First-principles data

Crystal  Case  Method  Remark  Weakest principal silicon-29 hyperfine coupling [MHz]  ²⁹Si hyperfine parameter A_2 (principal values ordered by magnitude) [MHz]  ²⁹Si A-tensor eigenvalue of greatest magnitude [MHz]
Si  nearest-neighbor Ga(Si)–Co(i) pair, charge 0, spin 1, about C3v symmetry, nucleus: Si with 4 Si at 2.35 to 2.36 Å, 4.49 Å from the atom with the most spin, mean of 6 alike  hybrid DFT (HSE06)  the isotropic part lacks core polarization  -4.15  -4.35  -5.64
4H-SiC  phosphorus atom occupying a silicon lattice site complexed with a vanadium atom occupying a silicon lattice site, 4H polytype, charge 0, spin 1, on the quasi-cubic site of Si and the quasi-cubic site of Si, about C1 symmetry, nucleus: Si with 4 C at 1.85 to 1.90 Å, 3.04 Å from the atom with the most spin  hybrid DFT (HSE06)  the isotropic part lacks core polarization  -14.7  -15.1  -17.5